## the Al vacancy on Al-terminated D513 Cu2Al3(0001), top atoms shifted to the lowest form found in the cut's own cell
r²SCAN results
remark: not checked against measurements; this form of the face wouldn't be stable in equilibrium
effective formation energy at 300 °C relative to the stoichiometric bulk crystal: 1.02 eV

## the Al vacancy on Al-terminated D022 Al3Ti(001), ideal cut, lowest-energy termination
RPBE results
remark: not checked against measurements
effective formation energy at 300 °C relative to the stoichiometric bulk crystal: 0.64 eV

## cobalt monosilicide (CoSi) in P2_13, point defect Co_i
GGA-PBEsol results
remark: not checked against measurements
effective energy of formation of the defect at 300 °C, stoichiometric crystal: 4.53 eV

## Zr_ad on Al/Zr-terminated L1_2-Al3Zr(111), ideal bulk termination
GGA-PBEsol results
remark: not checked against measurements; its lowest form is Zr on Al's site plus Al adatom; uses lower magnetic states in which it wasn't relaxed
effective formation energy at 300 °C relative to the stoichiometric bulk crystal: 2.56 eV

## palladium silicide (Pd2Si) in P-62m, point defect Pd_i
GGA-PBEsol results
remark: not checked against measurements; the crystal distorts easily, so it may depend on the cell
effective energy of formation of the defect at 300 °C, stoichiometric crystal: 0.88 eV

## Al6Re in Cmcm, point defect Vac_Al
RPBE results
remark: the same calculation in r2SCAN missed its lab check on diffusion in compounds
effective energy of formation of the defect at 300 °C, stoichiometric crystal: 1.09 eV

## Al vacancy on Al/Ti-terminated Cmmm Al2Ti(010), no reconstruction, termination of lowest surface energy, lattice parameters a < b
RPBE results
remark: not checked against measurements
effective formation energy at 300 °C relative to the stoichiometric bulk crystal: 1.42 eV

## tantalum vacancy at the silicon-terminated (211) face of Ta2Si in the CuAl2 structure, ideal bulk termination
r²SCAN results
remark: not checked against measurements; may include the magnetism of the slab's underside; uses lower magnetic states in which it wasn't relaxed; another, rearranged cut of this plane is lower; this ideal face wouldn't be stable in equilibrium
effective formation energy at 300 °C relative to the stoichiometric bulk crystal: 0.11 eV

## pentamolybdenum trisilicide (Mo5Si3) in I4/mcm, substitutional Mo on the Si sublattice paired with a single Si vacancy
GGA-PBEsol results
remark: the same calculation in r2SCAN missed its lab check on diffusion in compounds
effective energy of formation of the defect at 300 °C, stoichiometric crystal: 2.95 eV

## HfAl in Cmcm, point defect Vac_Al
r²SCAN results
remark: this method missed its lab check on diffusion in compounds
effective energy of formation of the defect at 300 °C, stoichiometric crystal: 2.27 eV

## OsAl in Pm-3m, point defect Vac_Os
RPBE results
remark: the same calculation in r2SCAN missed its lab check on diffusion in compounds; uses lower magnetic states in which it wasn't relaxed
effective energy of formation of the defect at 300 °C, stoichiometric crystal: 1.34 eV

## Si adatom on a FeB-type TiSi(110) surface terminated by both Si and Ti atoms, ideal bulk termination
GGA-PBEsol results
remark: not checked against measurements; another, rearranged cut of this plane is lower; this ideal face wouldn't be stable in equilibrium
effective formation energy at 300 °C relative to the stoichiometric bulk crystal: -0.15 eV